Computed values

Formula; Space group; System; experiment; Method; Remark; Ionization potential [eV]
ordered ZnSe0.5Te0.5 (110); #122; 10.4 Å thick; -; r²SCAN; -; 5.67
ordered InAs0.2Sb0.8 (010); #8; 4.6 Å thick; -; r²SCAN; -; 5.07
Cu2MgS2Se2Si (110); #42; 8.3 Å thick; -; BEEF-vdW; -; 5.57
Br3Sc; #148; 2D slab, 4 monolayers; -; r2SCAN+SOC; -; 7.39
Cs2Cd2SPo2; C2/m; (010) surface, 11.8 Å film; -; GGA-PBEsol; -; 4.53
Al2As2InN (010); #8; 3.7 Å thick; -; r²SCAN; -; 5.81
ordered Ga0.8Al0.2P (11-20); #160; 3.8 Å thick; -; HSEsol; -; 6.19
Hf2PtSe3Te3; -; 2D slab; -; HISS+SOC; -; 5.20
HfPtS6Sn; -; 2D slab; -; N12; -; 6.48
MoTe2; #187; 2D slab, 4 monolayers; MoTe2 (P63/mmc): ionisation energy = 4.9 eV ((0001) face, photoemission); EV93; -; 4.44
LuO4Y (010); #8; 9.1 Å thick; -; r²SCAN; -; 4.25
CaCuSb (11-20); #194; 6.6 Å thick; -; GGA-PBEsol; -; 4.17
ordered AlP0.5As0.5 (110); #122; 7.9 Å thick; -; r²SCAN; -; 5.83
LiC2HO2 (010); #2; 14.1 Å thick; -; GGA-PBEsol; -; 6.29
CFSr (010); #12; 10.2 Å thick; -; r²SCAN; -; 4.67
BiPtS (001); #198; 12.6 Å thick; -; HSE; -; 4.81
BeHgTe3Zn (010); #44; 4.3 Å thick; -; MS1; -; 5.01
AsF6K (11-20); #166; 11.2 Å thick; -; r2SCAN+D3(BJ)-ATM; -; 10.00
CdHgSSe (100); #31; 6.3 Å thick; -; GGA-PBEsol; -; 5.80
AsCa (10-10); #189; 4.5 Å thick; -; GGA-PBEsol; -; 2.80
Ga2PoSe4 (100); #87; 7.5 Å thick; -; N12-SX; -; 6.02
Cs2F4V (100); #139; 6.3 Å thick; -; HSE; not the ground state; 2.50
YInSe3; P21/m; (010) surface, 6.2 Å film; -; r²SCAN; -; 5.26
Cd3Hg2SeTe4 (11-20); #160; 6.8 Å thick; -; GGA-PBEsol; -; 5.15
CdInPSe; -; (11-20) film, about 8 Å thick (on the ordered crystal's own axes), with Sb for the outermost P; -; r²SCAN; -; 5.28
cubic AlCs2F6Na (110); #225; 6.1 Å thick; -; GGA-PBEsol; -; 6.96
S2Zr; -; substitutional Se on the S site in a sheet, 2.08% Se doping; -; GGA-PBEsol; -; 6.35
InGa2AlSe6; C2/c; (001) surface, 9.8 Å film; -; HSE; -; 6.60
Cs2F6Pt (11-20); #164; 6.2 Å thick; -; HSE03; -; 7.03
As2HgK2Na2 (11-20); #166; 5.3 Å thick; -; HISS; -; 3.33
Br6Ca2Pb (10-10); #162; 6.3 Å thick; -; HSE; -; 6.90
RbO3; P21/c; (001) surface, 3.7 Å film; -; r²SCAN; -; 4.18